compound & case & method & remark & result \\
\hline
CCHC(C)CO* → CCHCC* + CO* on Ru(10-11) & - & RPBE//rev-vdW-DF2 & not checked against measurements & surface reaction energy ΔE, each adsorbate in its own cell -0.61 eV \\
gaseous Ga(OH2) & name: aquagallium & ωB97M-V//ωB97X-D3(BJ) & - & energy of the optimised cation relative to the vertically ionised molecule -0.10 eV \\
inward diffusion of Si at the Al/Ni-terminated NiAl(110) surface & 1.4 Si atoms/nm², from its most stable site on the surface to that 2.15 to 4.3 Å deep & r²SCAN+rVV10 on rescaled rev-vdW-DF2 geometries & not checked against measurements & effective barrier for the overall process, ZPE not included 4.44 eV \\
elemental silicon-I & Zn–vacancy pair (Va$_\text{Si}$–Zn$_\text{Si}$), most stable configuration of each charge state & HSE & - & ΔE$_{form}$ at ε$_{vol}$ = -1.5% (hydrostatic), q = -1, E$_{F}$ at VBM -232 meV; ΔE$_{form}$ at ε$_{vol}$ = +1.5% (hydrostatic), q = -1, E$_{F}$ at VBM 205 meV; E$_{f}$(ε) − E$_{f}$(0) for charge state q = -1 with E$_{F}$ at the VBM, biaxial strain ε = -2% in the (001) plane, most favorable orientation -606 meV; E$_{f}$(ε) − E$_{f}$(0) for charge state q = -1 with E$_{F}$ at the VBM, biaxial strain ε = +2% in the (001) plane, most favorable orientation 96 meV; change in defect formation energy at -1% strain under uniaxial stress along [110] for charge state -1, most favorable orientation, Fermi level at the VBM -235 meV; change in defect formation energy at +1% strain under uniaxial stress along [110] for charge state -1, most favorable orientation, Fermi level at the VBM -46 meV \\